First-principles data

Within DFT-HSE06, W on C's site in C in Fd-3m (charge 0, spin 1, about Td symmetry, nucleus: C with 3 C at 1.50 Å and 1 W at 1.87 Å, 1.87 Å from the atom with the most spin, mean of 4 alike) is found to have a ¹³C Fermi contact term a of -14.6 MHz, a ¹³C anisotropic hyperfine parameter b (A∥ = a + 2b) of 0.06 MHz, an atomic spin population (Voronoi partitioning) of 0.043 electrons, a s-orbital spin population in the atom's PAW sphere of -0.005 electrons and a net p-electron spin within the atom's projector augmented-wave sphere of -0.026 electrons.